Calculated properties

compound; space group; system; theory; remark; result
Rb₂Te₅(110) slab; C2/m; 20.2 Å film; optB88-vdW; doubtful: it includes the strain energy of another functional's geometry; surface energy per unit area 0.25 J m⁻²
CaHgSn(10-10) slab; P6₃mc; 8.3 Å film; BEEF-vdW; -; workfunction 4.16 eV
CrPd₅P; P4/mmm; neutral P antisite on the Cr site, 28-atom cell, from the pure elements; vdW-DF2; -; defect formation enthalpy ΔH_f 0.35 eV
EuZnCuGa₂; I2₁2₁2₁; -; HISS; -; calculated VBM–CBM gap 0.00 eV
Cu₈GaAl₂(100) slab; P-1; 10.6 Å film; GGA-PBEsol; -; surface energy per unit area 1.83 J m⁻²
GeAs₂Te₄; R-3m; W-on-Ge substitution, 1 in 4; r2SCAN+rVV10; doubtful: the moment doesn't fit the electron count, so bands are partly filled on this k-mesh; "net spin magnetic moment per cell 3.34 Bohr magnetons; max. atomic spin moment m_s 2.002 Bohr magnetons"
Mn₇P₄; P-6m2; neutral Mn vacancy (11-fold site), 33-atom cell, P-rich; HSE; doubtful: it includes the strain energy of another functional's geometry; defect formation enthalpy ΔH_f 0.84 eV
rock-salt InAs(110) slab; -; 16.0 Å film; r²SCAN; -; density of states N(E) averaged over approximately E_F ± 0.2 eV 0.533 states/eV per atom
Ga₃AlSb₄; P-4m2; Zn-on-Ga substitution (site 1 of 2), 1 in 12; HSE; -; energy of substitution 0.70 eV
pyrite-type SiN₂; -; Ru-on-Si substitution, 25% Ru; AM05; doubtful: the moment doesn't fit the electron count, so bands are partly filled on this k-mesh; "net spin magnetic moment per cell 0.950 Bohr magnetons; max. atomic spin moment m_s 0.740 Bohr magnetons"
hP12-WB2; P63/mmc; Bi substituting for W, 6.25% Bi; r²SCAN; -; density of states N(E) averaged over approximately E_F ± 0.4 eV 0.270 states/eV per atom
La₅NS₄; C2/m; -; GGA-PBEsol; -; "a 6.876 Å; unit-cell parameter b 3.972 Å; cell length c 17.02 Å"